At the DFT-LDA level, titanium dioxide-B (+0.8% (001) biaxial strain) shows an E_strain of 1.843 meV atom⁻¹ and a mean in-plane stress σ∥ (positive = tensile) of 3.190 GPa.

At the optB88-vdW level, Pb3SeTe2 in P-3m1 shows a cell volume per atom of 33.3 Å^3/atom.

In experiments on unstrained B (beta-rhombohedral, R-3m), the electronic permittivity is 8.4 (polycrystal, short-wavelength side of the 21 um absorption band). In experiments on unstrained B (phase not stated), the refractive index is 3.2 (at 1000 nm). According to GGA-PBEsol, alpha-rhombohedral boron (under uniaxial strain of +1.5% in the [1-100] direction) has a lowest optical phonon frequency at Γ (imaginary shown as negative) of 487.8 cm-1, an average electronic part of the relative permittivity of 9.520 and an isotropically averaged refractive index n(λ → ∞) of 3.085.

At the PBE+U level, trigonal FeLiCs₂F₆ in P-3m1, No. 164 shows a total magnetic moment per atom of 0.50 Bohr magnetons per atom.

According to PBE+D3(BJ), CuBiO3 in R-3c (remark: doubtful) has a N(E) within ~0.2 eV of EF of 0.452 states/eV per atom.

According to GGA-PBE, monoclinic Pd₂CoRuSi₈ in P2/m, No. 10 has a cell volume per atom of 15.1 Å^3/atom.

At the r2SCAN+D3(BJ) level, trigonal In₂Zn₃S₆ in P3m1, No. 156 (uniaxial strain ∥ [1-100]: +2.25%, transverse dimensions constant) shows a ⟨dNN⟩ of 2.379 angstrom, a shortest In–neighbor distance in the first coordination shell of 2.450 angstrom and a longest In–neighbour distance in the first coordination sphere of 2.711 angstrom.

At the GGA-PBEsol level, orthorhombic ZrSi₂O₆ in C222, No. 21 shows a cell volume per atom of 17.1 Å^3/atom.

At the SevenNet-l3i5 (machine-learned potential) level, InGa2AlO6 in Cm (+0.75% biaxial strain in the (010) plane) shows a cell volume per atom of 11.7 Å^3/atom.

According to GFN1-xTB (tight binding), monoclinic SnSi₅Ge₆ in Cm, No. 8 has a lowest optical phonon frequency at Γ (imaginary shown as negative) of 42.02 cm-1.

In the lab, RuO2 (P42/mnm) shows a highest zone-centre phonon of 715 cm⁻¹ (rutile, B2g, highest of Raman-active modes only, Raman scattering). At the MACE-MPA-0 (machine-learned potential) level, RuO2 in P42/mnm (remark: without LO-TO splitting) shows a highest Γ-point phonon frequency of 571 cm-1.

According to r²SCAN, Hf4WSi5 in R-3m (at 6 GPa) has a cell volume per atom of 17.6 Å^3/atom.

According to GGA-PBE, tetragonal Ir₉NbTaTi in P4mm, No. 99 has a N(E) within ~0.4 eV of EF of 0.494 states/eV per atom.

At the RPBE level, tetragonal Sn₂SrCaO₆ in P4/mmm, No. 123 (at a pressure of 12 GPa) shows a calculated E_gap of 2.33 eV.

According to GGA-PBEsol, tetragonal CrWCN in I-4m2, No. 119 has a lattice parameter along the a axis of 4.210 angstrom, a unit-cell parameter c of 8.465 angstrom, a D_calc of 11.59 g/cm^3 and a ⟨dNN⟩ of 2.065 angstrom.

At the GGA-PBE level, orthorhombic Ag₂ClBr in Imma, No. 74 (+3.6% (001) biaxial strain) shows a longest Ag–neighbour distance in the first coordination sphere of 2.979 angstrom and a strain perpendicular to the (001) plane of -4.641 %.